1. amorphous HfO₂ with 6.7 OH/nm², reaction O-H* + InMe3 → O-InMe2* + CH4 (InMe3 = trimethylindium) at a full inhibitor layer of aniline (bound by aniline + OH* → C6H6N* + H2O; 4.2 per nm²), less one molecule per cell,, A = 1.19 nm², P = 10 Pa: transition-state theory on optB88-vdW//r2SCAN+rVV10 (remark: not checked against measurements; one patch of a glass that a learned potential made; with estimated vibrations) log10 of the net rate per site in s⁻¹ at 150 °C, for this reaction in the absence of competing ones 1.8, log10 of the net rate per site in s⁻¹ at 250 °C, for this reaction in the absence of competing ones 0.9, log10 of the net rate per site in s⁻¹ at 350 °C, for this reaction in the absence of competing ones 0.4